{"compound": "Co1 Mn1 S4", "space_group": "P2_1/c", "method": "DFT-r2SCAN", "electric field gradient (EFG) V_zz at cobalt nuclei [×10²¹ V/m²]": -2.55, "EFG asymmetry parameter η at the Co site": 0.85, "Co NQCC (absolute value) [MHz]": 25.9, "Co NQR frequency ν_NQR (highest line) [MHz]": 5.13, "electric field gradient (EFG) V_zz at manganese nuclei [×10²¹ V/m²]": -4.93, "EFG asymmetry parameter η at the Mn site": 0.54}
{"compound": "La1 Zn2", "space_group": "Fd-3m", "method": "DFT-r2SCAN", "lanthanum 5d occupation number per atom": 3.0, "DOS-weighted average of E − E_F over occupied La 5d states [eV]": -1.77, "lanthanum 4f occupation number per atom": 0.2, "DOS-weighted average of E − E_F over occupied La 4f states [eV]": -1.05, "zinc 3d occupation number per atom": 10, "DOS-weighted average of E − E_F over occupied Zn 3d states [eV]": -7.16}
{"compound": "Fe1 In1 La2 O6", "space_group": "P2_1/c", "method": "r2SCAN+U", "T_N [K]": 13, "mean-field critical temperature [K]": 31, "paramagnetic Curie–Weiss temperature [K]": -81, "magnon bandwidth W [meV]": 5.8, "maximum magnon velocity [km s⁻¹]": 3.6}
{"compound": "Cs1 O5 Pa1 Sr2", "space_group": "Immm", "method": "DFT-r2SCAN", "r²SCAN energy gap without spin-orbit interaction [eV]": 3.78}
{"compound": "Cu1 Mn2 Sb3", "space_group": "P-4m2", "system": "121Sb Mössbauer spectroscopy", "method": "DFT-r2SCAN", "⟨δ⟩ relative to InSb [mm/s]": -0.98}
{"compound": "Hf2FeAg", "space_group": "P4/mmm", "method": "DFT-r2SCAN", "magnetization M [μ_B/atom]": 0.00}
{"compound": "Nb2 O8 Ti1 Zn1", "space_group": "P2", "method": "r2SCAN shifted to the HSE06 gap", "direct absorption onset at α = 1 μm⁻¹ [eV]": 4.23, "calculated absorption onset energy minus bandgap [eV]": 0.10, "direct absorption onset at α = 10 μm⁻¹ [eV]": 4.59, "absorption coefficient at 589 nm from direct transitions [per μm]": 0.00, "ideal solar conversion efficiency of a 0.5 micron thick PV cell without phonon-assisted absorption [%]": 0.0}
{"compound": "Ga3 Ni1 Pd2 Sc3", "space_group": "P-62m", "method": "DFT-r2SCAN", "Sc 3d PDOS at E_F (states/eV/Sc atom)": 1.15, "Ni 3d PDOS at E_F (states/eV/Ni atom)": 0.75, "Pd 4d PDOS at E_F (states/eV/Pd atom)": 0.18, "Ga 4s PDOS at E_F (states/eV/Ga atom)": 0.023, "Ga 4p PDOS at E_F (states/eV/Ga atom)": 0.83}
{"compound": "Ti5NbRu4", "space_group": "P4/mmm", "method": "DFT-r2SCAN", "imaginary dielectric function ε_2 (interband only) at 0.5 eV": 55, "imaginary dielectric function ε_2 (interband only) at 0.75 eV": 39, "imaginary dielectric function ε_2 (interband only) at 1 eV": 27, "imaginary dielectric function ε_2 (interband only) at 1.25 eV": 26, "imaginary dielectric function ε_2 (interband only) at 1.5 eV": 25, "imaginary dielectric function ε_2 (interband only) at 2 eV": 36}
{"compound": "La2 Pt3 Si4 Zr1", "space_group": "P-4m2", "method": "DFT-r2SCAN", "E_f [eV atom⁻¹]": -1.12}
{"compound": "KEuCr2O8", "space_group": "C2/m", "system": "151Eu Mössbauer spectrum", "method": "DFT-r2SCAN", "Eu IS vs. EuF3 [mm/s]": 1.6}
{"compound": "Ge1 Na1 S3 V1", "space_group": "P2_1/m", "method": "DFT-HSE06", "calculated smallest valence-to-conduction band separation at the same k-point [eV]": 1.18}
{"compound": "Cu2NpI6", "space_group": "C2/m", "method": "r2SCAN+U+rVV10", "Cu 3d PDOS at E_F (states/eV/Cu atom)": 0.27, "Np 6d PDOS at E_F (states/eV/Np atom)": 0.013, "Np 5f PDOS at E_F (states/eV/Np atom)": 1.75, "I 5p PDOS at E_F (states/eV/I atom)": 0.31}
{"compound": "La3 Ru1 Zn1", "space_group": "P-1", "method": "DFT-r2SCAN", "zinc 3d occupation number per atom": 10, "DOS-weighted average of E − E_F over occupied Zn 3d states [eV]": -7.07}
{"compound": "As3 La6 P2 Se1", "space_group": "C2/m", "method": "r2SCAN+rVV10", "imaginary dielectric function ε_2 (interband only) at 0.5 eV": 0.45, "imaginary dielectric function ε_2 (interband only) at 0.75 eV": 0.19, "imaginary dielectric function ε_2 (interband only) at 1 eV": 0.17, "imaginary dielectric function ε_2 (interband only) at 1.25 eV": 1.0, "imaginary dielectric function ε_2 (interband only) at 1.5 eV": 3.7, "imaginary dielectric function ε_2 (interband only) at 2 eV": 7.3}
{"compound": "Cu4 Pt1 Y1", "space_group": "F-43m", "method": "DFT-r2SCAN", "remark": "metallic, and in good metals electrons carry most of the heat", "B/G": 2.91, "longitudinal speed of sound [km s⁻¹]": 4.49, "speed of sound (transverse waves) [km s⁻¹]": 2.18, "average sound velocity [km s⁻¹]": 2.45, "characteristic Debye temperature Θ [K]": 301, "minimum phonon thermal conductivity [W/(m·K)]": 0.84}